First-principles data

Calculations on NbTiP [Pnma, no. 62] with r²SCAN yield a main component Vzz of the EFG tensor at Ti of -1.13 ×10²¹ V/m², a Ti quadrupolar asymmetry parameter ηQ of 0.61, an absolute value of the nuclear quadrupole coupling constant of titanium of 6.72 MHz, a highest Ti NQR frequency of 1.38 MHz, a main component Vzz of the EFG tensor at Nb of -3.69 ×10²¹ V/m² and a Nb quadrupolar asymmetry parameter ηQ of 0.30.
With r²SCAN, we obtain for CuYOS [P4/nmm, no. 129] a main component Vzz of the EFG tensor at O of 1.29 ×10²¹ V/m², an O quadrupolar asymmetry parameter ηQ of 0.00, an absolute value of the nuclear quadrupole coupling constant of oxygen of 0.797 MHz, a highest O NQR frequency of 0.239 MHz, a main component Vzz of the EFG tensor at S of -0.62 ×10²¹ V/m² and a S quadrupolar asymmetry parameter ηQ of 0.00.